compound & system & functional & remark & result \\
\hline
amorphous SiO2 with a surface Si-CH3 density of 4.1 nm⁻² & etch step (*O)3Si(CH3) + H2O(g) → (*O)3Si(OH) + CH4(g) (H2O replacing CH3), Si site, reactant r(Si-O) = 1.62, 1.64, 1.67 Å and r(Si-C) = 1.85 Å, rupture of the 1.85 Å bond, A_cell = 1.45 nm² & r²SCAN+rVV10 & one patch of a glass that a learned potential made; one site of one small amorphous model & theoretical E_gap (thin slab, incl. surface states, before reaction) 6.14 eV; theoretical thin-slab energy gap at the reaction saddle point, taking surface states into account 5.97 eV \\
the gas-phase reaction SiH2Me2 + HF → SiH2MeF + CH4 & - & transition-state theory on ωB97M(2)//PBE0-D3(BJ) & not checked against measurements; the barrier from the reactants' complex may be much higher & log10(k′/s⁻¹), with k′ the pseudo-first-order rate constant at 100 Pa co-reactant and 200 °C -13.5; log10(k′/s⁻¹), with k′ the pseudo-first-order rate constant at 100 Pa co-reactant and 300 °C -10.6; log10(k′/s⁻¹), with k′ the pseudo-first-order rate constant at 100 Pa co-reactant and 400 °C -8.5 \\